Calculated properties

P-type conduction in Ca2AuN (Cmcm, no. 63) was studied in r2SCAN with spin–orbit coupling (remark: The undoped crystal's own electrons and holes change the coefficient by 10 μV/K or more up to 10²⁰ per cm³ at 300 K, up to 10²⁰ at 600 K and up to 10²¹ at 900 K, and the second set's often at heavier doping and lower temperature too. Those values, of which some even have their sign reversed, hang on the overlap, and on giving electrons and holes the same relaxation time. r2SCAN can close a real gap. HSE06 gives these bands no gap), where its Seebeck coefficient (1e+18 cm⁻³ doping, 600 K) equals 2 μV K⁻¹.

Cs2AgSbCl6 double perovskite (on the r2SCAN+rVV10 structure) was studied in G0W0@r2SCAN, where its theoretical band gap equals 2.94 eV.

LiGaV4O8 (I-4, no. 82) was studied in DFT (r2SCAN), where its magnon velocity (minimum) equals 12 km/s.

An Ag dopant on a Ta site (Ag_{Ta}) in a-O0.7143Ta0.2857 (mean over sites) was studied in DFT (r2SCAN) (remark: the same calculation in HSE06 failed its lab check; a learned potential made the glass), where its (1-/2-) charge transition level above the VBM equals 1.05 eV, its (2-/3-) charge transition level above the VBM equals 1.46 eV, its (3-/4-) charge transition level above the VBM equals 1.87 eV, its (1-/3-) charge transition level above the VBM equals 1.25 eV, its (2-/4-) charge transition level above the VBM equals 1.67 eV and its (1-/4-) charge transition level above the VBM equals 1.46 eV.

Within DFT (r2SCAN), Li4SnRuO6 (C2) is found to have a θCW of 45 K.

Within r2SCAN with spin–orbit coupling, CrVMoO7 (P-1) is found to have an orbital moment of Cr with magnetisation in the [−0.16 1 0.39] direction of -0.029 μB and an orbital moment of Cr with magnetisation in the [0.43 −0.69 1] direction of -0.028 μB.

Within r2SCAN with spin–orbit coupling, Hf2Ti3Fe2 (C2/m, no. 12) is found to have an orbital moment of Hf with magnetisation in the [1 0 −0.02] direction of -0.001 μB, an orbital moment of Fe with magnetisation in the [1 0 −0.02] direction of 0.020 μB, a Hf orbital magnetic moment (spin quantization axis along b) of -0.005 μB and a Fe orbital magnetic moment (spin quantization axis along b) of 0.022 μB.

Within r2SCAN with spin–orbit coupling, LaMnN3 (C2/m, no. 12) is found to have an orbital moment of La with magnetisation in the [0.43 0 1] direction of 0.003 μB and a La orbital magnetic moment (spin quantization axis along b) of -0.002 μB.

RbPt(SO4)2 (P-1) was studied in DFT (r2SCAN), where its rms displacement of S along the a axis at 298 K equals 0.105 Å, its u_rms(S) along b at 298 K equals 0.117 Å, its u_rms of S along c at 298 K equals 0.103 Å, its rms displacement of O along the a axis at 298 K equals 0.129 Å, its u_rms(O) along b at 298 K equals 0.138 Å and its u_rms of O along c at 298 K equals 0.131 Å.

Within DFT (r2SCAN), Co3Ir2 (R-3m, no. 166) is found to have a Vzz at the Ir nucleus of 5.10 ×10²¹ V/m², a (Vxx − Vyy)/Vzz at the Ir site of 0.00, a magnitude of CQ(Ir) of 101 MHz and an Ir NQR frequency ν_NQR (highest line) of 50.3 MHz.

MnOF2 (P-1, no. 2) was studied in r2SCAN+U+rVV10, where its magnitude of CQ(O) equals 8.86 MHz and its O NQR frequency ν_NQR (highest line) equals 2.66 MHz.

Within DFT (r2SCAN), the 197Au Mössbauer parameters of La2AuAl2 (C2/m, no. 12) is found to have a quadrupolar splitting for Au of 1.58 mm/s, a Vzz at the Au nucleus of 14.5 ×10²¹ V/m² and a (Vxx − Vyy)/Vzz at the Au site of 0.42.

Within hybrid DFT (HSE06), interstitial H in antifluorite Mg2Ge (Fm-3m) is found to have a (1+/1-) charge transition level above the VBM of 0.30 eV and a (1+/1-) charge transition level below the CBM of 0.21 eV.

Within DFT (r2SCAN), Ni3Au2Ga8 (Cmmm, no. 65) is found to have a Vzz at the Au nucleus of -5.11 ×10²¹ V/m², a (Vxx − Vyy)/Vzz at the Au site of 0.55, a magnitude of CQ(Au) of 67.6 MHz and an Au NQR frequency ν_NQR (highest line) of 35.5 MHz.

Within DFT (r2SCAN), AgSO4 (P-1) (at 300 K) is found to have a median group speed of heat-carrying modes in the direction of best heat conduction of 2.4 km/s.

Ti2AuB2 (Cmmm, no. 65) was studied in DFT (r2SCAN), where its magnitude of CQ(Au) equals 175 MHz, its Au NQR frequency ν_NQR (highest line) equals 91.9 MHz and its (Vxx − Vyy)/Vzz at the B site equals 0.22.